## AuCN (P6mm, #183)
r2SCAN and r2SCAN+rVV10 results
ordinary refractive index: 2.500
refractive index for light polarized along the c axis: 2.510

## strontium calcium phosphide Sr2CaP4 (Fdd2, #43)
r²SCAN results
n (E ∥ a): 3.082
nb: 2.879
refractive index for light polarized along the c axis: 2.797

## CdIn4P4S (R3m, #160)
r²SCAN results
ordinary refractive index: 2.975
refractive index for light polarized along the c axis: 2.931

## HgCd3Te4 (P-4m2)
r²SCAN results
ordinary refractive index: 2.970
refractive index for light polarized along the c axis: 2.938

## CuGaSeS (Cc, #9)
r²SCAN results
n for E ∥ (θ = 45° from z, φ = 180° from x): 2.867
nb: 2.887
n for E ∥ (θ = 45° from z, φ = 0° from x): 2.911

## CdZnTe2 (P3m1)
r2SCAN and r2SCAN+rVV10 results
ordinary refractive index: 2.728
refractive index for light polarized along the c axis: 2.774

## Li3AlGeO5 (Pna21, #33)
r²SCAN results
n (E ∥ a): 1.657
nb: 1.655
refractive index for light polarized along the c axis: 1.678

## Y4AgBiS8 (R3m)
r²SCAN results
ordinary refractive index: 2.426
refractive index for light polarized along the c axis: 2.485

## Se2S (P1, #1)
r²SCAN results
n for E ∥ (θ = 42° from z, φ = −2° from x): 2.099
n for E ∥ (θ = 88° from z, φ = −94° from x): 2.279
n for E ∥ (θ = 48° from z, φ = 175° from x): 2.892

## Cu3NbSe2S2 (Cmm2, #35)
r²SCAN results
n (E ∥ a): 2.584
nb: 2.548
refractive index for light polarized along the c axis: 2.551

## Ba3GeO5 (R3m, #160)
r²SCAN results
ordinary refractive index: 1.841
refractive index for light polarized along the c axis: 1.828
experiment: Ba3GeO5 (tetragonal): refractive index 1.91 (at 589 nm, greatest principal value)

## Cu2MgSiTe4 (I-42m, #121)
r2SCAN and r2SCAN+rVV10 results
ordinary refractive index: 2.980
refractive index for light polarized along the c axis: 3.156

## strontium zinc tin selenide SrZnSnSe4 (Ama2, #40)
r2SCAN and r2SCAN+rVV10 results
n (E ∥ a): 2.329
nb: 2.440
refractive index for light polarized along the c axis: 2.646

## copper hafnium sulfide Cu4HfS4 (I-42m, #121)
r²SCAN results
ordinary refractive index: 2.780
refractive index for light polarized along the c axis: 2.745

## BaZnOTe (P63mc, #186)
r²SCAN results
ordinary refractive index: 2.518
refractive index for light polarized along the c axis: 2.118

## ZnBeS2 (Pna21)
r²SCAN results
n (E ∥ a): 2.267
nb: 2.286
refractive index for light polarized along the c axis: 2.301

## NSe2 (P1, #1)
r²SCAN results
n for E ∥ (θ = 3° from z, φ = 171° from x): 1.745
n for E ∥ (θ = 87° from z, φ = −2° from x): 2.140
n for E ∥ (θ = 90° from z, φ = −92° from x): 2.812

## Sr2ZnAsP (Cmc21, #36)
r²SCAN results
n (E ∥ a): 2.963
nb: 2.897
refractive index for light polarized along the c axis: 2.985

## Ba4Sb2O (I4mm, #107)
r2SCAN and r2SCAN+rVV10 results
ordinary refractive index: 2.843
refractive index for light polarized along the c axis: 2.766

## ordered Mg0.5Cd0.5Te (Pm, #6)
r²SCAN results
n for E ∥ (θ = 80° from z, φ = 0° from x): 2.360
n for E ∥ (θ = 10° from z, φ = 180° from x): 2.433
nb: 2.506

## ordered Ge0.25Si0.75 (P-4m2, #115)
r²SCAN results
ordinary refractive index: 3.511
refractive index for light polarized along the c axis: 3.511

## lead zirconium oxide PbZrO3 (Cm, #8)
r²SCAN results
n for E ∥ (θ = 54° from z, φ = 180° from x): 2.313
n for E ∥ (θ = 36° from z, φ = 0° from x): 2.358
nb: 2.372
experiment: PbZrO3 (Pbam): refractive index 2.16 (at 589 nm, least principal value)

## barium tin sulfide BaSn3S4 (Pm, #6)
r2SCAN and r2SCAN+rVV10 results
n for E ∥ (θ = 19° from z, φ = 180° from x): 2.954
n for E ∥ (θ = 71° from z, φ = 0° from x): 3.094
nb: 3.306

## calcium nickel oxide CaNiO3 (P63mc, #186)
r2SCAN and r2SCAN+U results
ordinary refractive index: 2.194
refractive index for light polarized along the c axis: 2.868